Calculations on the gas-phase dissociative electron attachment e⁻ + GeF4(OMe2) → GeF3(OMe2)⁻ (as loosely held pieces) + F with B2GP-PLYP-D3(BJ)//ωB97X-D3(BJ) (remark: not checked against measurements) yield a thermochemical threshold E_th(0 K) of 1.71 eV.
With B2GP-PLYP-D3(BJ)//ωB97X-D3(BJ), we obtain for the gas-phase dissociative electron attachment e⁻ + LaCl2(NHMe) → LaCl2⁻ + NHMe (remark: not checked against measurements) a thermochemical threshold E_th(0 K) of 2.62 eV.
Calculations on the AsOI + O⁺ + 2e⁻ channel in the electron ionization of gas-phase AsO2I with ωB97M-V//ωB97X-D3(BJ) (remark: not checked against measurements) yield a thermochemical threshold E_th(0 K) of 16.65 eV.
With r2SCAN-D4//ωB97X-D3(BJ), we obtain for the gas-phase dissociative ionization e⁻ + Te(OH)(OEt) → Te(OH) + OEt⁺ (rearranged) + 2 e⁻ (remark: not checked against measurements) a thermochemical threshold E_th(0 K) of 8.61 eV.
Calculations on the gas-phase dissociative electron attachment e⁻ + Sn(iPr)(NMe2)3 → Sn(NMe2)3 + iPr⁻ with B2GP-PLYP-D3(BJ)//ωB97X-D3(BJ) (remark: not checked against measurements) yield a thermochemical threshold E_th(0 K) of 2.67 eV.
With r2SCAN-D4//ωB97X-D3(BJ), we obtain for the loss of Br⁻ from CF2Br2 on gas-phase electron attachment to leave neutral CF2Br (remark: not checked against measurements) a thermochemical threshold E_th(0 K) of -0.69 eV.
With ωB97M-V//ωB97X-D3(BJ), we obtain for dissociative electron capture by gaseous GeH2(NH2) to form the GeH2⁻ anion and neutral NH2 (remark: not checked against measurements) a thermochemical threshold E_th(0 K) of 1.47 eV.
With B2GP-PLYP-D3(BJ)//ωB97X-D3(BJ), we obtain for the gas-phase dissociative ionization e⁻ + 1,4-C6H4(NH2)2 → C6H6N (SMILES Nc1cc[c]cc1) + NH2⁺ + 2 e⁻ (parent molecule: 1,4-diaminobenzene) (remark: this method's mean absolute error is over its lab check's limit) a thermochemical threshold E_th(0 K) of 15.48 eV.